Formula & Functional & Remark & Mass density ρm [g cm⁻³] & E [GPa] & Mean coordination of the cations & Average distance between bonded atoms [Å] & Formation energy per atom [eV per atom] \\
\hline
(HfO2)0.659(Al2O3)0.136(SrO)0.205 glass & r²SCAN+rVV10 & a learned potential made the glass & 7.184 & 122 & 5.99 & 2.163 & -3.56 \\